Computed values

[r2SCAN meta-GGA] HfTi4N5 in R-3m: mean density of states in a window of roughly ±0.2 eV centred on EF = 0.405 states/eV per atom
[PBE+U] InCuGa2O4 in P-6m2, [0001], [11-20] shear strain component = +1.12%: E_strain = 0.131 meV/atom, shear stress component = 0.288 GPa
[DFT (PBE)] Ge6O in P-31m, at 20 GPa: calculated bandgap energy = 0.00 eV
[DFT (PBEsol)] PSN in P4/mmm: theoretical density = 8.100 g/cm3, mean nearest-neighbour (NN) spacing = 2.136 Å, lattice parameter a = 4.042 Å, length of lattice vector c = 8.133 Å, mean distance between the lead site and the 4 closest atoms = 2.705 Å
[DFT (PBEsol)] ZrMoO5 in I4mm, at 4 gigapascals (remark: doubtful): harmonic mean of the directional hole effective masses = 1.522 m_e
[DFT (PBEsol)] HfV2N3 in P-3m1, fixed HfZr2N3 cell: mean density of states in a window of roughly ±0.2 eV centred on EF = 0.624 states/eV per atom, spin polarisation of the electronic states near the Fermi level = 20.93 %, maximum site-projected spin moment = 0.458 Bohr magnetons, direction-averaged Drude plasma frequency = 2.605 eV, intraband plasma energy for polarisation parallel to the basal plane = 2.922 eV, c-axis unscreened plasma energy = 1.810 eV
[DFT (PBEsol)] NbMo7N8 in P3m1, -2% [0001] uniaxial strain: calculated bandgap energy = 0.00 eV
[HSEsol] tin(II) oxide, two-dimensional (2D) nanosheet: E_vac − E_CBM = 2.79 eV
[DFT (PBEsol)] RuCoPtSi6 in P3m1, [1-100], [0001] shear strain component = +1.5%: mean nearest-neighbour (NN) spacing = 2.344 Å, shortest Co–neighbor distance in the first coordination shell = 2.235 Å, maximum distance from Co to its first-shell neighbors = 2.373 Å
[r2SCAN meta-GGA] Al2PAs in P3m1, -0.75% biaxial strain in the (0001) plane: lattice parameter a = 3.914 Å, length of lattice vector c = 19.40 Å, theoretical density = 3.095 g/cm3, mean nearest-neighbour (NN) spacing = 2.391 Å, shortest Al–neighbor distance in the first coordination shell = 2.372 Å, maximum distance from Al to its first-shell neighbors = 2.454 Å
[PBE+U] Ba4Cr6MoO16 in Fmm2: maximum site-projected spin moment = 2.840 Bohr magnetons
[PET-OMat-S (machine-learned potential)] SnSi3 in P3m1, at 2 gigapascals (remark: without LO-TO splitting): top zone-centre optical mode = 458 1/cm
[GFN1-xTB (tight binding)] WMo2S6 in Cm, -0.75% [010] uniaxial strain (remark: doubtful: it relaxed to a cell whose proportions differ from the given one's by over 8%): V/N = 17.2 Å3/atom
[DFT (PBEsol)] α-quartz germanium(IV) oxide in P3_221: calculated bandgap energy = 3.37 eV; vs experiment: band gap 6.6 eV (hexagonal, quartz type)
[DFT (PBE)] InAlO3 in R3m, -2.25% (10-10) biaxial strain: calculated direct gap Eg,dir = 2.400 eV
[WC] scandium orthotantalate in P-4m2: calculated bandgap energy = 2.56 eV
[PET-OMat-S (machine-learned potential)] InGaPAs in Pmm2 (remark: without LO-TO splitting): top zone-centre optical mode = 306 1/cm
[DFT (PBE)] Ga4Sb3Bi in P-43m, under biaxial strain of +2.4% in the (001) plane, other dimensions fixed: mean density of states in a window of roughly ±0.2 eV centred on EF = 0.037 states/eV per atom, E_strain = 9.578 meV/atom, mean in-plane normal stress in the tension-positive convention = 2.069 GPa
[DFT (PBEsol)] SnSi3C2Ge2 in Pmm2: mean density of states in a window of roughly ±0.2 eV centred on EF = 0.299 states/eV per atom
[LAK] MgZnSe2 in R3m: V/N = 25.1 Å3/atom
[EAM (force field)] W3Ta3PtAg in Pmmm, -0.75% biaxial strain in the (001) plane (remark: doubtful: it relaxed to a cell whose proportions differ from the given one's by over 8%): V/N = 17.0 Å3/atom
[DFT (PBE)] ZrSi2N4 in I-42d: V/N = 10.7 Å3/atom
[DFT (PBEsol)] Li2VNbSe6 in P4/m, on the lattice of Li2TaNbSe6: net spin moment = 0.01 Bohr magnetons per atom
[DFT (PBEsol)] BiCoO2S in P4mm (remark: doubtful): mean density of states in a window of roughly ±0.2 eV centred on EF = 0.743 states/eV per atom